Calculated properties

Nb<sub>2</sub>N [P-31m], vanadium diffusion via vacancies, on Nb's site, paired with a vacancy of Nb by PBEsol on r²SCAN geometries (remark: not checked against measurements) -> E<sub>b</sub>(solute–vacancy), with E<sub>b</sub> > 0 for attraction 0.14 eV
hydroxylated anatase TiO2(001), with 4.7 terminal OH per nm², C atom (bonded to 3 H and O; one of 3 alike) of intact adsorbed Si(nPr)(OMe)3, coverage 0.78 per nm² by r²SCAN+rVV10 (remark: the real surface's full reconstruction is left out) -> bonded C–H distance 1.09 Å, bonded C–O distance 1.42 Å, z coordinate relative to the highest non-hydrogen atom of the slab without adsorbate 1.7 Å
Ta at the coincidence interface of Cu(111) with Ta-terminated trigonal Ta2N(0001), one solute atom per 0.72 nm², matched at 13:9 surface cells, rotated by 13.9°, Ta2N strained by -1.2% and -1.2% by r2SCAN (remark: not checked against measurements; an idealized interface, with no sites tried inside the Ta2N; the conductor would break within itself first) -> ΔE<sub>seg</sub>^s, bulk Cu substitutional site → Cu fracture surface (negative if segregation is favored) -0.26 eV
near-interface Si vacancy at SiO<sub>2</sub> on Si(001) (model 3), 4.9 Å into the Si from interface 1, at a site bonded to 4 Si by HSE06 (remark: one site in one model; one charge is only metastable; this method missed its lab check) -> trap energy E<sub>T</sub> − E<sub>V</sub> for the +2/+1 transition, referenced to the Si valence band -0.24 eV, (+2/+1) charge transition level below the CBM of Si 1.37 eV, (+2/+1) charge transition level above the VBM of amorphous SiO<sub>2</sub> 3.17 eV, (+2/+1) charge transition level below the CBM of amorphous SiO<sub>2</sub> 4.30 eV
gaseous SiEtCl2, name: dichloro(ethyl)silicon by G0W0@ωB97X-D3(BJ)//ωB97X-D3(BJ) (remark: not checked against measurements) -> E<sub>B</sub> of occupied level 1 (numbered from the HOMO, degenerate levels grouped) 8.7 eV, E<sub>B</sub> of occupied level 2 (numbered from the HOMO, degenerate levels grouped) 11.4 eV, E<sub>B</sub> of occupied level 3 (numbered from the HOMO, degenerate levels grouped) 11.8 eV, E<sub>B</sub> of occupied level 4 (numbered from the HOMO, degenerate levels grouped) 12.1 eV, E<sub>B</sub> of occupied level 5 (numbered from the HOMO, degenerate levels grouped) 12.6 eV, E<sub>B</sub> of occupied level 6 (numbered from the HOMO, degenerate levels grouped) 13.0 eV
amorphous In-Ga-Zn oxide (In:Ga:Zn = 2:3:1), In atom (bonded to 6 O; 3.59 Å from the defect) at an O vacancy (charge +2; the missing O was bonded to 2 In and 2 Ga; nearest metals Ga at 2.4 Å, In at 2.5 Å, Ga at 2.6 Å, In at 2.9 Å and In at 3.6 Å) by LAK on r²SCAN geometries (remark: such values missed their lab check, which had only other elements; a learned potential made the glass; the sign means little, as η is near 1) -> nuclear quadrupole interaction constant C_Q(¹¹⁵In) -194 MHz
monoclinic ZrO<sub>2</sub> [P2<sub>1</sub>/c], (Ga<sub>Zr</sub>–N<sub>O</sub>) defect complex, charge +3, spin 1/2, on the O site with 3 Zr at a mean 2.09 Å, about C1 symmetry, nucleus: O with 1 Ga at 1.91 Å and 3 Zr at 2.21 to 2.29 Å, 2.72 Å from the atom with the most spin by PBEsol on HSE06 geometries -> Fermi contact hyperfine coupling a<sub>iso</sub> of ¹⁷O -2.00 MHz, ¹⁷O dipolar hyperfine coupling T (A∥ = a<sub>iso</sub> + 2T) -2.55 MHz, eQV_zz/h at the ¹⁷O nucleus -2.13 MHz, site spin magnetisation (Voronoi-cell integration) 0.016 electrons
HfO2 [Pca21], La on Hf's site next to Si on Hf's site, charge 0, spin 1/2, about C1 symmetry, nucleus: Si with 4 O at 1.66 to 1.70 Å, part of the defect, 3.01 Å from the atom with the most spin by HSE06 (remark: a lower, rearranged state exists; the electron may be partly the host's own) -> site spin magnetisation (Voronoi-cell integration) -0.003 electrons, N<sub>s</sub>↑ − N<sub>s</sub>↓ in the atom's PAW sphere -0.001 electrons, p-projected spin magnetization within the atom's PAW sphere -0.003 electrons, atomic d spin population ρ<sub>d</sub> (PAW sphere) 0.001 electrons
single V adatom on the W(100) surface by transition-state theory on RPBE with r²SCAN+rVV10's prefactor (remark: the same calculation in r2SCAN+rVV10 missed its lab check on barriers) -> k<sub>hop</sub>,2 per path, second-easiest direction (T = 25 °C) 2.2e-17 s⁻¹, k<sub>hop</sub>,2 per path, second-easiest direction (T = 100 °C) 2.1e-11 s⁻¹, k<sub>hop</sub>,2 per path, second-easiest direction (T = 250 °C) 0.00013 s⁻¹, k<sub>hop</sub>,2 per path, second-easiest direction (T = 400 °C) 0.81 s⁻¹
intermediate in the aqueous cleavage of the Si-O bond of Si(CH3)F2-OSiH3 (a cluster model of a low-k organosilicate) by F⁻, 3 further explicit waters, etchant at 1 mol/L, associative path; at this point: adduct by B3LYP-D4/C-PCM -> Si–O distance to the leaving group 1.666 Å
the aqueous cleavage of the Si-N bond of Si(NHSiH3)2(NH2)-NH2 (a cluster model of silicon nitride) by HF with H3PO4, 3 further explicit waters, etchant at 1 mol/L, its parts already together, associative path by PBE0-D3(BJ)/SMD//B3LYP-D4 (remark: this method missed its lab check) -> Gibbs free energy of the reactant complex relative to the separated reactants at 25 °C -15.8 kJ mol⁻¹, Gibbs energy of activation Δ‡G for TS1 measured from the isolated reactants (formation of the Si-F bond, 25 °C) 3.1 kJ mol⁻¹, ΔG of the adduct intermediate with respect to the separate reactants at 25 °C -77.2 kJ mol⁻¹, ΔG<sub>TS2</sub> relative to the free reactants (Si-N breaking, T = 25 °C) -34.0 kJ mol⁻¹, relative free energy of the product complex (PC) at 25 °C, with the sum of the isolated reactants set to zero -91.8 kJ mol⁻¹
unsaturated Ga bond with As_2O back-bonds near the interface of Al<sub>2</sub>O<sub>3</sub> on cation-terminated In<sub>0.5</sub>Ga<sub>0.5</sub>As(001), 0.5 Å into the In0.5Ga0.5As from interface 1, the upper cation-terminated (001) face of In0.5Ga0.5As against Al2O3, total charge 0, reaction: among the atoms of Ga• + HCl, a step that breaks As-In, In-O, O-Al and Cl-H and forms In-O, In-Cl, Ga-H and Al-O by HSE06 (remark: one path at one site in one model; a more direct path may be much lower; the reactants have a lower arrangement; not checked against measurements) -> forward energy barrier 0.23 eV
amorphous Ga-Zn oxide (Ga:Zn = 1:5), Zn atom (bonded to 5 O; to 4 O without the defect; 3.73 Å from the defect) at an O vacancy holding two H (charge 0; as two H on metals; the missing O was bonded to 1 Ga and 3 Zn; nearest metals Ga at 1.6 Å, Zn at 2.1 Å, Zn at 2.2 Å, Zn at 3.0 Å and Zn at 3.5 Å) by r2SCAN (remark: such values missed their lab check; a learned potential made the glass; includes a lasting rearrangement of the glass) -> ⁶⁷Zn NMR quadrupolar coupling parameter C_Q 15.2 MHz, electric-field-gradient (EFG) asymmetry η 0.80
(2×1)-reconstructed Si(100) surface with each dimer atom capped by a single H, etch step H2O2(g) → H2O (near the surface, with no covalent bond to it) + O (on a further Si and a further Si), with the surface's Si-Si parted (the first reaction of H2O2 near the Si-Si dimer bond of (*Si)2(*SiH)SiH; biaxially strained by -2%), 1.14 nm² cell by transition-state theory on r²SCAN+rVV10 (remark: this method missed its lab check on barriers; another bond may react more easily) -> log₁₀[r(1 Torr, 25 °C)/s⁻¹] for reaction from the gas phase (r per free site) -6.7, log₁₀[r(1 Torr, 250 °C)/s⁻¹] for reaction from the gas phase (r per free site) -2.9, log₁₀[r(1 Torr, 600 °C)/s⁻¹] for reaction from the gas phase (r per free site) -0.7, log10 of the rate constant in s⁻¹ for reaction from the adsorbed state at 25 °C -0.8, log10 of the rate constant in s⁻¹ for reaction from the adsorbed state at 250 °C 4.3, log10 of the rate constant in s⁻¹ for reaction from the adsorbed state at 600 °C 7.1
a-InGaZnO (In:Ga:Zn = 3:1:2), H atom (of a hydroxyl; nearest O at 0.976 and 1.97 Å; its O has Zn at 2.08 Å (which has 5 O), In at 2.16 Å (6 O)) at interstitial H (charge +1; as a hydroxyl; nearest metals In at 2.4 Å, In at 2.4 Å, Ga at 2.4 Å, Zn at 2.6 Å and Zn at 3.2 Å) by HSE06 on r²SCAN geometries (remark: such values missed their lab check, which had only other elements; a learned potential made the glass) -> quadrupolar coupling C_Q(²H) 0.260 MHz, electric-field-gradient (EFG) asymmetry η 0.06
wurtzite GaN with Mg on 16.7% of the cation sites and Ti on 16.7% of the cation sites, (0001) film at 0% biaxial strain, one quasi-random Ga32Mg8Ti8N48 cell, uniform polarization reversal through the layered hexagonal structure by r²SCAN+rVV10 (remark: this method missed its lab check; real films switch at far lower fields) -> intrinsic E<sub>c</sub> from the steepest slope of the path (forward) 28.5 MV/cm, intrinsic switching field from the maximum slope of the energy path, backward 28.6 MV/cm